Calculated properties

compound; space group; case; functional; remark; result
an As vacancy near the interface of Al2O3 on cation-terminated In0.5Ga0.5As(001); -; 2.0 Å into the In0.5Ga0.5As from interface 1, the upper cation-terminated (001) face of In0.5Ga0.5As against Al2O3, at a site bonded to 2 Ga + 2 In; HSE06; "one site in one model; one charge is only metastable; includes a wider rearrangement of the stack; this method missed its lab check; includes rebonding"; ΔQ (+1/-1) 12.9 amu^½ Å
Hf(HF)(NH)F3 adsorbed on the Hf/N-terminated HfN(100) surface; -; -; rev-vdW-DF2; -; "r(Hf–N) within the adsorbate 1.94 Å; r(N–H) within the adsorbate 1.02 Å"
C_Si with added H near the interface of SiO2 on the 4H polytype of SiC, (11-20) face; -; interface 1, depth 6.8 Å on the 4H-SiC side; HSE06; "one site in one model; not checked against measurements"; "binding energy of H (positive for bound) referenced to the H interstitial 6.8 Å deep in 4H-SiC, E_F at the valence-band maximum of 4H-SiC 1.42 eV; binding energy (bound if positive) versus interstitial H at a depth of 6.8 Å in 4H-SiC, Fermi energy at mid-gap of 4H-SiC 1.52 eV; E_b (positive = bound) vs. H_i at 6.8 Å depth in 4H-SiC, E_F = E_CBM of 4H-SiC 1.00 eV"
interstitial Ta solute atom in hydrogenated amorphous silicon carbonitride SiCN:H (39% H); -; averaged over the lowest-energy site in each cell; HSE06 on r²SCAN geometries; "not checked against measurements; the glass is a bond-switching model; an electronic state is unsure"; (+3/+2) defect level above the top of the valence band 0.52 eV
titanium adatom defect on an unsupported 2H-WS2 monolayer with 2% in-plane biaxial tensile strain; -; -; r²SCAN+rVV10 + SOC; such values missed their lab check; "(+2/+1) defect level above the top of the valence band -0.22 eV; (+2/+1) defect level below the bottom of the conduction band 1.64 eV; position of the +2/+1 defect transition level relative to E_vac -6.01 eV; (+1/0) defect level above the top of the valence band 0.39 eV; (+1/0) defect level below the bottom of the conduction band 1.04 eV; position of the +1/0 defect transition level relative to E_vac -5.40 eV"
amorphous InGaO_x (In/Ga = 3/1); -; "O atom (bonded to 2 In and 1 Ga; 3.39 Å from the defect) at an O vacancy (charge +2; the missing O was bonded to 2 In and 2 Ga; nearest metals Ga at 2.3 Å, In at 2.3 Å, Ga at 2.4 Å, In at 2.6 Å and Ga at 3.4 Å)"; r2SCAN; "such values missed their lab check; a learned potential made the glass; includes a lasting rearrangement of the glass"; "nuclear quadrupole coupling constant C_Q of ¹⁷O 6.26 MHz; electric field gradient asymmetry parameter 0.64"
HI* → H* + I* on Si-terminated tetragonal MoSi2(112) with 14.5 preadsorbed O atoms per nm²; -; 1.24 nm² of surface per periodic cell; optB88-vdW//rev-vdW-DF2; "not checked against measurements; the surface itself rearranges; an adsorbed state may be short-lived; the layer rearranges into a lower form than its reference; the layer has a lower arrangement that the search missed; may include a further rebuilding of the surface"; ΔE_r (each adsorbed species calculated separately) -2.38 eV
a-InGaZnO (In:Ga:Zn = 2:1:3); -; "O atom (bonded to 4 Zn; 3.52 Å from the defect) at an O vacancy (charge +2; the missing O was bonded to 1 In, 1 Ga and 2 Zn; nearest metals Zn at 2.2 Å, Ga at 2.3 Å, Zn at 2.4 Å, In at 2.6 Å and Zn at 3.4 Å)"; r2SCAN; "not checked against measurements; a learned potential made the glass; without the cell's charged background, about 0.2 eV higher per unit of positive charge; with the core hole its sign may differ"; "initial-state O 1s binding energy relative to the average for oxygen in the defect-free film 0.04 eV; O 1s binding energy shift without final-state effects, relative to the same atom in the absence of the defect 0.35 eV"
WC-type TaN with Cu substituted on Ta sites at the (11-22) twin boundary; -; 1 solute atom per 0.84 nm²; r2SCAN; "not checked against measurements; may not be fully relaxed; the host has moments that may be an artifact"; "Rice-Wang change in work of separation per solute atom, solute left in its as-cleaved position (negative if embrittling) 0.21 eV; ΔW_sep (solute at its as-cleaved surface site) 0.04 J/m²; FS segregation energy of the solute from a substitutional site in bulk TaN, solute remaining at the site exposed by cleavage (negative = bound) -2.00 eV"
clean AlN(10-10) surface; -; "reaction C3H8(g) → CH(CH3)2* + H* (dissociative adsorption; CH(CH3)2 goes to the Al atom and H to the N atom) at two bonded surface atoms (bare Al and bare N), cell cross-section 1.23 nm² parallel to the surface"; HSE06-D3(BJ)//r²SCAN+rVV10; r2SCAN+rVV10 missed its lab check on barriers; "E_a from the adsorbed state 0.85 eV; transition state energy with respect to the isolated reactants 0.15 eV; activation energy of the reverse reaction 1.91 eV; max(E_j − E_i) over all states i and later states j of the reaction path 0.85 eV"
m-HfO2; -; pair made of a Sn atom occupying a Hf lattice site and a Si atom occupying a Hf lattice site, charge +1, spin 1/2, about C1 symmetry, nucleus: O with 1 Si at 1.67 Å and 2 Hf at 2.21 to 2.76 Å, 2.14 Å from the atom with the most spin; r²SCAN on HSE06 geometries; -; "¹⁷O NQCC 5.60 MHz; Voronoi atomic spin population ρ 0.336 electrons"
atomic oxygen adsorbed on molybdenum (321) with oxygen preadsorbed at 10.8 atoms/nm²; -; 1.67 nm² of surface per periodic cell; optB88-vdW//rev-vdW-DF2; the same calculation in rev-vdW-DF2 missed its lab check on clean surfaces; formation energy with H2O(g) and H2(g) as reference states -1.29 eV
HfZrO4; Pc, No. 7; pair made of a W atom occupying a Hf lattice site and a F atom occupying an O lattice site, polar orthorhombic phase, Hf and Zr in alternate (001) planes, charge 0, spin 3/2, on the O site with 2 Hf and 1 Zr at a mean 2.11 Å, about C1 symmetry, nucleus: F with 1 W at 2.20 Å, 1 Zr at 2.28 Å, 1 Hf at 2.32 Å and 1 O at 2.52 Å, part of the defect, 2.2 Å from the atom with the most spin; r²SCAN on HSE06 geometries; in a test radical the isotropic part was over 25% off the all-electron value; "Fermi contact hyperfine constant for ¹⁹F 29.8 MHz; axial component b of the fluorine-19 hyperfine interaction (A∥ = a_iso + 2b) 8.15 MHz"
gaseous Mo(SiH2ClNC(CH3)3)((CH3)3CN)Cl3; -; -; ωB97X-D3(BJ); -; electric dipole moment 4.31 D
bimolecular surface reaction of PtF6 and Si(CH3)3 adsorbates to PtF5 and SiF(CH3)3 adsorbates on the (111) face of platinum; -; -; harmonic transition-state theory on optB88-vdW//rev-vdW-DF2; "the same calculation in rev-vdW-DF2 missed its lab check on barriers; the saddle is only one stage's, and another may be higher; DFT didn't follow the whole path"; log10 of the reverse rate coefficient in s⁻¹ per surface site at 300 °C, for unit coverages of the reacting species -5.5
gaseous AgCl(PMe3); -; name: chloro(trimethylphosphine)silver; binary-encounter-Bethe (BEB) theory on G0W0 levels//ωB97X-D3(BJ); not checked against measurements; "10 eV total electron ionisation (EI) cross-section 0.387 Å²; 12 eV total electron ionisation (EI) cross-section 1.65 Å²; 15 eV total electron ionisation (EI) cross-section 4.20 Å²; 20 eV total electron ionisation (EI) cross-section 9.15 Å²; 30 eV total electron ionisation (EI) cross-section 16.2 Å²; 50 eV total electron ionisation (EI) cross-section 21.6 Å²"